DFT results

compound & space group & method & result \\
\hline
BaLaRh4 & F-43m & r²SCAN & ρ(300 K) 37.0 μΩ-cm \\
La2ZnSnO6 & R-3 & HSE06 & ε∞ 4.29; refractive index n 2.07; optical anisotropy Δn 0.079; electronic zero-frequency reflectivity R(0) 0.122; optical polarizability 16.3 Å³ per formula unit \\
Mg2Sn2AsP3 & C2 & r2SCAN+rVV10 and r2SCAN & electron–LO-phonon coupling constant αe 0.192; electron polaron binding energy 7.9 meV; electron polaron effective mass 0.16 m_0; Fröhlich polaron coupling constant for holes 0.340; polaron binding energy for holes 14 meV; average LO phonon energy 41 meV \\
Y2C electride & - & r2SCAN+rVV10 & one-dimensional r.m.s. amplitude of vibration of yttrium atoms at 0 K 0.038 Å; one-dimensional r.m.s. amplitude of vibration of carbon atoms at 0 K 0.062 Å \\